Simulation summary

With r2SCAN ΔSCF on r2SCAN+rVV10 geometries, we obtain for a surface Ru atom (bonded to H, 6 Al and 4 Ru; level with the adsorbate-free surface's top heavy atom; one of 2 alike) beside reacted HI (split into I (on Ru) and H (on Ru)) on clean RuAl(110) slab (coverage = 1.00/nm2) (remark: its lab check passed, but had no case like this; other products may be lower) a Ru 3d5/2 core-level shift with respect to the substrate line of -0.05 eV, an initial-state component of the Ru 3d5/2 binding energy shift with respect to the substrate line of 0.06 eV and a screening component of the substrate-referenced ruthenium 3d5/2 binding-energy shift of -0.11 eV.